DFT results

formula; space group; case; functional; remark; result
VNi7; Fm-3m; -; optB86b-vdW; doubtful: it includes the strain energy of another functional's geometry; ΔEf -0.09 eV per atom
Ti3Pt3Ge2Si; Imm2; -0.8% biaxial strain in the (001) plane; MACE-MPA-0 (machine-learned potential); -; "strain-induced change in total energy 1.413 meV atom⁻¹; average of the two in-plane principal stresses (tension taken as positive) -1.603 GPa"